crystal, case, functional, remark, result
La-doped wurtzite Al₀.₇₅Sc₀.₂₅N with La on 4.17% of cation sites, "zero stress, single Al₃₄Sc₁₂La₂N₄₈ SQS, homogeneous polarization switching via the nonpolar h-BN-like phase", LDA, not checked against measurements, "switching barrier 128.5 meV per formula unit; energy of the reversed state relative to the start, with the dopants left in place 11.7 meV per formula unit; spontaneous polarization (half the charge switched along c) 114.8 μC/cm²"
HfO₂ (Pca2₁), "(001) film, +2% biaxial strain, lowest-barrier unconstrained switching path found, 32 f.u.", r²SCAN, not checked against measurements; the path passes a structure below both polar states; its saddle is one of uniform reversal, switching barrier 17.7 meV per formula unit
Ca-doped polar orthorhombic Hf₀.₅Zr₀.₅O₂ (Pca2₁) with Ca on 3.12% of cation sites and charge-compensating vacancies on 1.56% of O sites, "Zr₁₆Hf₁₅CaO₆₃ SQS (one configuration), (111) film strained biaxially by 0%, collective polarization reversal, o-t-o path", r²SCAN, not checked against measurements, "switching barrier 49.0 meV per formula unit; energy of the reversed state relative to the start, with the dopants left in place 16.8 meV per formula unit; spontaneous polarization (half the charge switched along c) 47.3 μC/cm²"
wurtzite GaN with Ca on 8.33% of the cation sites and Zr on 8.33% of the cation sites, "stress-free, one quasi-random Ga40Ca4Zr4N48 cell, uniform polarization reversal through the layered hexagonal structure", GGA-PBEsol, not checked against measurements, "switching barrier 316.0 meV per formula unit; energy of the reversed state relative to the start, with the dopants left in place 12.4 meV per formula unit; spontaneous polarization (half the charge switched along c) 122.9 μC/cm²"
wurtzite GaN with Ca on 12.5% of the cation sites and Ti on 12.5% of the cation sites, "stress-free, one quasi-random Ga36Ca6Ti6N48 cell, lowest unconstrained path found for polarization reversal in 48 formula units", r2SCAN+rVV10, not checked against measurements, switching barrier 79.2 meV per formula unit
polar orthorhombic (Pca21) HfO2 with Ti on 6.25% of the cation sites, "(111) film at +2% biaxial strain, one quasi-random Hf30Ti2O64 cell, lowest unconstrained path found for polarization reversal in 32 formula units", HSE06 on r2SCAN+rVV10 geometries, not checked against measurements, switching barrier 49.8 meV per formula unit
Sc-doped wurtzite AlN with Sc on 20.8% of cation sites, "stress-free, one Al₃₈Sc₁₀N₄₈ SQS, most favourable unconstrained ferroelectric reversal path identified in a cell of 48 f.u.", GGA-PBEsol, not checked against measurements, switching barrier 76.1 meV per formula unit
Sr-Sn co-doped wurtzite AlN with 4.17% Sr and 4.17% Sn on the cation sites, "stress-free, one Al₄₄Sr₂Sn₂N₄₈ SQS, most favourable unconstrained ferroelectric reversal path identified in a cell of 48 f.u.", LDA, not checked against measurements, switching barrier 85.0 meV per formula unit